Formula & Space group & Theory & Calculated band gap [eV] \\
\hline
MgPtAl2O6 & R3 & r2SCAN meta-GGA & 2.88 \\